DFT results

Task: estimate the TASK result for Be5STe4 [R3m] (+1% biaxial strain in the (10-10) plane).
Answer: computed smallest direct gap 3.151 eV

Q: What does r²SCAN50 give for SrIn2I4 [#12] (biaxially strained by -2.4% in the (010) plane, cell otherwise fixed)?
A: The computed smallest direct gap is 4.962 eV.

Q: What does DD-RSH-CAM give for BeS [#136]?
A: The computed smallest direct gap is 5.575 eV.

Q: What does vdW-DF3-opt2 give for Y2ScGaN4 [#47]?
A: The computed smallest direct gap is 0.371 eV.

Q: What does DFT-PBEsol give for Ba4CaS5 [I4/mmm]?
A: The computed smallest direct gap is 1.963 eV.

Task: estimate the GW (G0W0@r²SCAN) result for In2Si2O7 [C2/m] (-2.4% uniaxial strain along [010], other dimensions held).
Answer: computed smallest direct gap 5.606 eV

Task: estimate the DFT (LDA) result for Sc2S2Se [#71] (uniaxially strained by +1% along [001]).
Answer: computed smallest direct gap 1.415 eV

Task: estimate the DD-PBE0 result for CaMg2S3 [P-3m1].
Answer: computed smallest direct gap 4.686 eV

Task: estimate the DD-RSH-CAM result for Sn3GeSe4 [#6] (uniaxially strained by -0.75% along [010]).
Answer: computed smallest direct gap 1.389 eV

Q: What does DFT-PBEsol give for Na2CdO2 [#139]?
A: The computed smallest direct gap is 1.407 eV.

Q: What does DFT-HSE06 give for CsHF [#12] (uniaxially strained by +1.5% along [100])?
A: The computed smallest direct gap is 7.331 eV.

Task: estimate the HSE06+D3 result for InGa3Te3S [#156] ((0001) in-plane biaxial strain of -1%).
Answer: computed smallest direct gap 1.489 eV, energy relative to the unstrained cell 1.929 meV/atom and mean in-plane stress, positive in tension -0.944 GPa

Q: What does DFT-HSE06 give for CaSnWO6 [#149]?
A: The computed smallest direct gap is 4.309 eV and the hole mass (harmonic mean over directions) is 4.135 m_e.

Q: What does DFT-HSE06 give for Y2H2O2SeS [Pm]?
A: The computed smallest direct gap is 3.765 eV.

Q: What does r²SCAN+D3(BJ)-ATM give for Na2YBiO4 [#10]?
A: The computed smallest direct gap is 2.826 eV.

Q: What does DFT-HSE06 give for ZnGa2O4 [#63]?
A: The computed smallest direct gap is 3.925 eV.